Simulation summary

Task: estimate the DFT-PBE result for TaC (space group P63/mmc, No. 194).
Answer: density 12.14 g/cm³, mean distance to the nearest neighbour 2.144 Å, lattice constant a 3.713 Å, lattice constant c 4.422 Å and mean distance from the Ta site to its 5 nearest neighbours 2.171 Å
As measured, TaC (cubic, Fm-3m) has a density of 14.5 g/cm³ (293 K).

Q: What does MACE-MPA-0 (machine-learned potential) give for Ag7LiO4 (space group R-3m, No. 166) (remark: without LO-TO splitting)?
A: The highest zone-center phonon is 682 cm⁻¹.

Q: What does PET-OMAD-S (machine-learned potential) give for TiZrMg2S6 (space group R3, No. 146) (under uniaxial strain of -3% in the [11-20] direction)?
A: The lowest optical phonon at the zone centre (negative if imaginary) is 90.68 cm⁻¹.

Q: What does PBE+D3(BJ) give for In2CdGeO6 (space group P-6m2, No. 187)?
A: The density of states within about 0.2 eV of the Fermi level is 0.088 states/eV per atom.